Compound; Case; Functional; Remark; Adsorption energy (negative if bound) [eV]
SiH4 on fluorinated alpha-Al2O3(0001) with 15.3 bridge-bonded F per nm²; molecular adsorption, coverage 0.73 nm⁻²; RPA@PBEsol//r2SCAN+rVV10; not checked against measurements; -0.10
O3 on TiN(111) with θ(O) = 1 ML in the next N lattice positions and θ(H) = 1/3 ML on top of the O; molecular adsorption, coverage 1.08 nm⁻²; rev-vdW-DF2; "not checked against measurements; an idealized termination; at best metastable, as a reacted form is lower in r2SCAN+rVV10; a bond of the surface opens"; -3.22